Computed values

* 4H-SiC, B$_\text{C}$ defect, 4H polytype, quasi-cubic C site, q = 0, spin moment 1 μ$_B$, defect density 1e20 cm⁻³: HSE06 (partly with r2SCAN force constants) + T-matrix and Boltzmann transport (remark: the same calculation in r2SCAN missed its lab check; leaves out scattering by the defect's spin or reorientation; rough, as its electronic state depends on the k-points; the force constants are rough) phonon thermal conductivity normal to the c-axis at 300 K 174 W/(m·K), lattice thermal conductivity along the c axis at 300 K 184 W/(m·K)